DFT results

formula & space group & case & method & result & measured \\
\hline
HfMn2AsP & No. 59 & 2/2 superlattice & PET-OMat-S (machine-learned potential) & G_VRH 69.71 GPa; Young's modulus E in the Hill approximation 184.3 GPa; VRH Poisson's ratio 0.322; aggregate compressional wave velocity V_P 5.356 km s⁻¹; polycrystalline shear wave velocity 2.743 km s⁻¹; elastic-constant Debye temperature T_D 378.4 K & - \\
Co2ZnSi & P4/mmm & - & PET-OMat-S (machine-learned potential) & G_VRH 85.57 GPa; Young's modulus E in the Hill approximation 221.6 GPa; single-crystal elastic constant C11 295.8 GPa; single-crystal elastic constant C12 116.3 GPa; single-crystal elastic constant C13 148.8 GPa; single-crystal elastic constant C33 211.3 GPa & - \\
TaMoRu2Si2 & No. 25 & 1/1 superlattice & PET-OMat-S (machine-learned potential) & G_VRH 86.95 GPa; Young's modulus E in the Hill approximation 231.9 GPa; VRH Poisson's ratio 0.334; aggregate compressional wave velocity V_P 5.840 km s⁻¹; polycrystalline shear wave velocity 2.919 km s⁻¹; elastic-constant Debye temperature T_D 399.7 K & - \\
SmInSe2 & No. 166 & - & PET-OMat-S (machine-learned potential) & G_VRH 21.44 GPa; Young's modulus E in the Hill approximation 53.55 GPa; single-crystal elastic constant C11 64.80 GPa; single-crystal elastic constant C12 17.13 GPa; single-crystal elastic constant C13 23.07 GPa; single-crystal elastic constant C33 63.63 GPa & - \\
ordered Ba0.5Sr0.5O & No. 164 & 2/2 superlattice & rigid-ion Morse (force field) & G_VRH 30.93 GPa; Young's modulus E in the Hill approximation 79.77 GPa; VRH Poisson's ratio 0.290; aggregate compressional wave velocity V_P 4.306 km s⁻¹; polycrystalline shear wave velocity 2.343 km s⁻¹; elastic-constant Debye temperature T_D 292.0 K & - \\
CrFePt6 & No. 51 & 2/2 superlattice & PET-OMat-S (machine-learned potential) & G_VRH 82.91 GPa; Young's modulus E in the Hill approximation 216.1 GPa; VRH Poisson's ratio 0.303; aggregate compressional wave velocity V_P 4.061 km s⁻¹; polycrystalline shear wave velocity 2.159 km s⁻¹; elastic-constant Debye temperature T_D 291.8 K & - \\
TaNi2Al & Fm-3m & - & PET-OMat-S (machine-learned potential) & G_VRH 53.37 GPa; Young's modulus E in the Hill approximation 146.7 GPa; single-crystal elastic constant C11 235.5 GPa; single-crystal elastic constant C12 174.5 GPa; single-crystal elastic constant C44 77.57 GPa; VRH Poisson's ratio 0.374 & - \\
SrLiP & No. 187 & - & DFT-r2SCAN & G_VRH 32.21 GPa; Young's modulus E in the Hill approximation 78.17 GPa; single-crystal elastic constant C11 105.8 GPa; single-crystal elastic constant C12 26.53 GPa; single-crystal elastic constant C13 10.07 GPa; single-crystal elastic constant C33 105.0 GPa & - \\
GeS2 & No. 122 & - & DFT-r2SCAN & G_VRH 16.51 GPa; Young's modulus E in the Hill approximation 40.41 GPa; single-crystal elastic constant C11 46.07 GPa; single-crystal elastic constant C12 -0.70 GPa; single-crystal elastic constant C13 25.19 GPa; single-crystal elastic constant C33 46.16 GPa & GeS2 (amorphous): shear modulus = 8.9 GPa, Young's modulus = 20 GPa \\
AuAlSn & P42/mmc & 1 + 1 superlattice & SevenNet-l3i5 (machine-learned potential) & G_VRH 5.23 GPa; Young's modulus E in the Hill approximation 15.34 GPa; VRH Poisson's ratio 0.468; aggregate compressional wave velocity V_P 3.194 km s⁻¹; polycrystalline shear wave velocity 0.784 km s⁻¹; elastic-constant Debye temperature T_D 94.69 K & - \\
Sr2Pt6BC & No. 99 & 1/1 superlattice & PET-OMAD-S (machine-learned potential) & G_VRH 55.12 GPa; Young's modulus E in the Hill approximation 148.7 GPa; single-crystal elastic constant C11 222.7 GPa; single-crystal elastic constant C12 146.5 GPa; single-crystal elastic constant C13 125.1 GPa; single-crystal elastic constant C33 237.8 GPa & - \\
TaNbWAl & No. 99 & 1/1 superlattice & PET-MAD-S 1.6 (machine-learned potential) & G_VRH 75.29 GPa; Young's modulus E in the Hill approximation 196.4 GPa; maximum zone-centre vibrational frequency of the computational cell 291.3 cm-1; VRH Poisson's ratio 0.304; aggregate compressional wave velocity V_P 4.719 km s⁻¹; polycrystalline shear wave velocity 2.504 km s⁻¹ & - \\